Simulation summary

Ru(0001), with a full layer of H in fcc hollows, surface Ru atom (bonded to 2 H and 9 Ru, and to 2 C of the adsorbate; 0.3 Å above the adsorbate-free surface's top heavy atom) beside intact adsorbed 3-hexyne, coverage 0.99 per nm² by RPBE ΔSCF on r²SCAN+rVV10 geometries (remark: its lab check passed, but had no case like this; at best metastable, as a reacted form is lower; a bond of the surface opens) => core-level Ru 3d5/2 binding energy (from the Fermi level, calibrated to one measured line) 279.99 eV, core-level Ru 3d5/2 binding-energy shift (relative to the substrate's own line) -0.01 eV